DFT results

| formula | system | method | B partial atomic charge (IAO) [e] | average H₃SiO₄ ligand charge (IAO) [e] | IAO partial charge of the OH ligand [e] | most positive IAO partial charge among the hydrogen atoms [e] |
|---|---|---|---|---|---|---|
| aqueous [B(H₃SiO₄)₂(OH)] complex | trigonal planar, singlet, ligand bound by 2 O, protonated at O ×6; ligand, in any protonation state: silicate | ωB97M-V/SMD//B3LYP-D4 with no outer waters | 0.98 | -0.34 | -0.30 | 0.432 |